With DFT (r2SCAN), we obtain for cubic TiMo in Pm$\bar{3}$m, cubic a calculated E$_{g}$ of 0.0 eV. Calculations on orthorhombic Bi$_{3}$InO$_{7}$ in C222$_{1}$, orthorhombic with hybrid DFT (HSE06) yield a calculated minimum direct band gap of 0.50 eV. With DFT (r2SCAN), we obtain for hexagonal FeNb$_{3}$Se$_{6}$(0001) surface in P6$_{3}$22, hexagonal an energy of hydrogen adsorption with the regularized-restored SCAN (r²SCAN) functional of -0.06 eV, a r²SCAN adsorption energy of OH of -0.936 eV and an E$_{ads}$(H) − E$_{ads}$(OH) (r²SCAN) of 0.88 eV. With DFT (r2SCAN), we obtain for Ba3Pd6In5 in Pmmn a magnetic moment of 0.0 μ_B/atom. Calculations on Ni8ZnSi2 in Immm with DFT (r2SCAN) yield a magnetic moment of 0.0 μ_B/atom. With hybrid DFT (HSE06), we obtain for monoclinic Cu$_{2}$ZnGeTe$_{3}$S in Cm, monoclinic a calculated E$_{g}$ of 0.6 eV. Calculations on interstitial He in orthorhombic Y$_{3}$Ir$_{2}$Si$_{3}$ in Cmcm, orthorhombic with DFT (r2SCAN) yield a change in total magnetic moment of the cell on adding one He atom of 0.00 μB. With DFT (r2SCAN), we obtain for Y6CoBi2 in Imm2 a formation energy per atom of -0.5 eV atom⁻¹. Calculations on Mg2Ag5Al in P4/mmm with DFT (LDA) yield a magnetic moment of 0.0 μ_B/atom. With DFT (r2SCAN), we obtain for Sc3ZnGa2 in Cmcm a formation energy per atom of -0.6 eV atom⁻¹. With DFT (r2SCAN), we obtain for triclinic CuNi$_{9}$O$_{10}$(120) surface in P$\bar{1}$, triclinic a r2SCAN molecular adsorption energy of H$_{2}$ of -0.16 eV. Calculations on La24In7SbO48 in Cm with r2SCANh yield a formation energy per atom of -3.2 eV atom⁻¹. With hybrid DFT (HSE06), we obtain for trigonal Mg$_{2}$Al$_{2}$Te$_{2}$Se$_{3}$ in P$\bar{3}$m1, trigonal a calculated E$_{g}$ of 2.6 eV. Calculations on orthorhombic CuAsTe in Pnma, orthorhombic with r2SCAN+rVV10 yield an elongation of the equilibrium morphology of 1.02, a Wulff shape flatness of 1.03, an area-weighted mean surface energy from the Wulff construction of 0.53 J m-2, an energy of formation of a 5 nm nanocrystal of 0.055 eV atom⁻¹ and a degree of sphericity of the equilibrium crystal habit of 0.94. With hybrid DFT (HSE06), we obtain for thortveitite-type scandium pyrogermanate in C2/m, monoclinic a calculated E$_{g}$ of 6.4 eV. Calculations on trigonal ordered ZnTe$_{0.8}$Se$_{0.2}$ in P3m1, trigonal with DFT (r2SCAN) yield a shear modulus of elasticity of 25 GPa and a Young's modulus (Y) of 65 GPa.